First-principles data

DFT (LDA) run on Ti₆CoSb₂ (space group P6̄2m), V_Sb⁰, simulation box of 27 atoms finished: density of states within about 0.4 eV of the Fermi level = 1.226 states/eV per atom
SG4 run on orthorhombic antiperovskite Ba₃SiO(001) surface, slab thickness = 14.8 Å finished: ionization energy = 1.58 eV
AM05 run on Y₄Ni₂InSn₄ (space group P1̄), Inᵢ⁰, supercell size: 33 atoms, reference: pure elements (remark: doubtful: it includes the strain energy of another functional's geometry) finished: formation energy = 1.09 eV
rVV10 run on AlPS4 (space group C2/m), sheet, 3 layers finished: electron effective mass = 0.52 electron masses
HISS run on Bi₅Se₈(001) surface (space group F4̄3m), slab thickness = 6.0 Å finished: density of states within about 0.2 eV of the Fermi level = 0.354 states/eV per atom
DFT-r2SCAN run on Ba₂Ta₅O₉ (space group P4/mmm), V_Ta⁰ (6-fold site), simulation box of 32 atoms finished: density of states within about 0.4 eV of the Fermi level = 0.123 states/eV per atom
DFT-r2SCAN run on FrPbSb (space group C2/m), Bi_Sb, 1-in-12 replacement finished: density of states within about 0.4 eV of the Fermi level = 0.182 states/eV per atom
DFT-PBEsol run on NbMoPd₄(110) surface (space group Pmmm), slab thickness = 4.5 Å finished: density of states within about 0.2 eV of the Fermi level = 0.868 states/eV per atom